L12 CoPt₃, under uniaxial strain of +0.5% in the [001] direction by LDA+SOC → DOS within ~0.2 eV of E_F 1.419 states/eV per atom, maximum site-projected spin moment 1.727 μB, largest orbital moment magnitude on any atom 0.056 μB [measured: unstrained CoPt3 (L1_2 ordered, Pm-3m): ordered moment = 1.64 μB (for Co, bulk, chemically ordered, polarized neutron scattering)]
Nb₅CoZn₄ (P4/mmm, No. 123), in the Hf₅CoZn₄ lattice by PBEsol+DMFT → largest persistent d-electron local moment in the paramagnet 1.238 μB, instantaneous d-shell moment (maximum over sites) 1.809 μB
W₂CrTe₄Se₂ (P3m1, No. 156), spin polarization neglected by rev-vdW-DF2 (remark: doubtful: the cells may differ in a second way, such as a distortion that only some of them made, so their differences needn't come from the stated change) → ΔE vs. ferromagnetic start -49.92 meV per Cr atom
VCoGe (P4/nmm, No. 129) by rMS-RPBEl → formation energy from the elements -0.08 eV/atom
Ba₂GdSbO₆ (P4/mmm, No. 123), ordered P4/mmm structure with 67% unlike-atom pairs by MACE-MPA-0 (machine-learned potential) → volume per atom 15.8 A^3/atom
Ga₅AlP₂Sb₄ (C2, No. 5), under biaxial strain of -1.6% in the (001) plane by r2SCAN → effective mass of electrons 0.10 mₑ
Ba₃SnO₄ (Pmm2, No. 25) by r2SCAN → effective mass of electrons 0.47 mₑ
RuGaO3 (R-3), on the lattice of RuAlO3 by r2SCAN → net magnetization 0.20 μB/atom
Ta₃CoAu₂Zn₆ (Cmmm, No. 65) by r²SCAN+rVV10 (remark: not the ground state) → DOS within ~0.4 eV of E_F 0.379 states/eV per atom, electron spin polarization in an energy window around E_F -6.55 %, maximum site-projected spin moment 1.742 μB
LaN2 (Fm-3m) by r²SCAN-L → DOS within ~0.2 eV of E_F 1.484 states/eV per atom, Fermi velocity averaged over the Fermi surface 2.844 10⁵ m/s
Zn4Cu3 (I4/mmm), -1.5% uniaxial strain along [110] by r2SCAN → DOS within ~0.2 eV of E_F 0.218 states/eV per atom, E_strain 1.091 meV atom⁻¹, uniaxial tensile stress (negative in compression) -1.413 GPa
1T-TaS2 (P-3m1) by PBEsol → DOS within ~0.2 eV of E_F 0.521 states/eV per atom, Fermi velocity averaged over the Fermi surface 5.126 10⁵ m/s
Mn₂CrSe₆ (C2/m, No. 12) by MACE-MPA-0 (machine-learned potential) (remark: doubtful: it includes the strain energy of another functional's geometry) → formation energy from the elements -0.47 eV/atom
TaNbPdTe6 (Cm) by r²SCAN+rVV10 → average nearest-neighbor distance at the 3-coordinate Te site 2.794 angstrom
Fe2Co5Zn (I4/mmm) by optPBE-vdW → DOS within ~0.2 eV of E_F 0.965 states/eV per atom, electron spin polarization in an energy window around E_F -69.23 %, maximum site-projected spin moment 2.642 μB
Pd₂CuSn₄ (R-3m, No. 166) by optB88-vdW (remark: doubtful: it includes the strain energy of another functional's geometry) → formation energy from the elements -0.29 eV/atom
Rb₄IrS₄ (C2/m, No. 12) by HISS (remark: not the ground state) → net magnetization 0.33 μB/atom
cubic perovskite LaAlO₃ by PBEsol+D3 → median optical transition energy E_med 8.757 eV
In₄Ga₃AlAs₈ (P-4m2, No. 115) by HSE06 (remark: doubtful) → reflectance R at λ = 589 nm 33.61 %, real part of the complex refractive index at 589 nm 3.719, k (589 nm) 0.372, real part of the complex refractive index at 193 nm 1.586
CsRbNiBr₅ (Imm2, No. 44) by WC → net magnetization 0.12 μB/atom
rhombohedral P, ε_biax = -3% in the (0001) plane, all other strains zero by r²SCAN+rVV10 → DOS within ~0.2 eV of E_F 0.180 states/eV per atom, Fermi velocity averaged over the Fermi surface 7.429 10⁵ m/s, E_strain 23.48 meV atom⁻¹, mean in-plane stress σ_∥ (positive = tensile) -8.285 GPa
C₂₄H₁₆ (P2₁, No. 4), under 4 GPa pressure by non-SCC DFTB+LJ (tight binding) → effective mass of electrons 8.02 mₑ
Mo₆AlSi (P4/mmm, No. 123) by r2SCAN → DOS within ~0.2 eV of E_F 0.746 states/eV per atom
Ca2MgNi4Al3 (P-4m2) by r²SCAN-L (remark: doubtful: it includes the strain energy of another functional's geometry) → formation energy from the elements -0.36 eV/atom